Calculated properties

* reaction Ru(PhEt)(chd)* → Ru(chd)* + PhEt* on Ru(0001) precovered with 1.3 PhEt per nm², 1.59 nm² cell, PhEt: ethylbenzene, chd: 1,3-cyclohexadiene: harmonic transition-state theory on rev-vdW-DF2 (remark: this method missed its lab check on clean surfaces' barriers; any barrier to entering the layer is left out; the saddle is mainly another motion than the bond's breaking; may be too fast, as any rise to the separated fragments isn't counted) log10 γ (reaction probability per gas-phase collision with the surface, no blocking by the layer, 300 °C) -2.2